A15 Mo₃Sn (#223), In_Sn, 1-in-8 replacement by r2SCAN+rVV10+SOC (remark: doubtful: it includes the strain energy of another functional's geometry) => substitutional energy 0.28 eV
Al₅BN₃As₃ (#156), C_N (site 1 of 3), 1-in-12 replacement by mBEEF (remark: doubtful: it includes the strain energy of another functional's geometry) => substitutional energy 1.14 eV